Computed values

## tin sulfide SnS2 (#166), Si atom occupying a Sn lattice site (Si_{Sn}) (site 1 of 2), 1 in 12
SCAN+rVV10 results
remark: doubtful: it includes the strain energy of another functional's geometry
energy of substitution: -0.01 eV

## magnesium lead tin sulfide MgPb2SnS4 (#2), neutral Mg interstitial (Mg_{i}), 32-atom cell, from the pure elements
LAK results
remark: doubtful: it includes the strain energy of another functional's geometry
ΔEf: 1.50 eV

## AgCuAl3 intermetallic (#107), (110) surface plane, 5.9 Å film
GGA-PBEsol results
specific surface energy: 1.26 J/m2

## V6MoFe intermetallic (#200), neutral vanadium-on-Fe antisite defect, 32-atom cell
r²SCAN results
mean radial displacement of the defect's first coordination shell (positive outward): 0.047 Å
greatest distance moved by any host atom: 0.048 Å

## niobium cobalt germanide NbCoGe (#186), (11-20) surface plane, 6.0 Å film
DFT-LDA results
remark: doubtful
work function: 4.55 eV

## thallium indium selenide TlInSe, thin (100)-oriented layer, about 11 Å thick (on the ordered crystal's own axes), with Ag for the outermost Tl
r²SCAN results
E_vac − E_VBM: 4.27 eV

## zirconium selenide Zr3Se4, thin (001)-oriented layer, about 12 Å thick, with Te for the outermost Se
GGA-PBEsol results
nearest-neighbor distance averaged over all atoms: 2.646 Å
thickness excluding van der Waals radii: 11.49 Å
dNN between a substituted site and the rest of the film: 2.735 Å

## ZnWO4 (P2/c), Sc substituting for Zn, 1 in 4
r2SCAN+D3(BJ) results
total spin magnetic moment of the cell: 1 μ_B
maximum local spin moment: 0.223 μ_B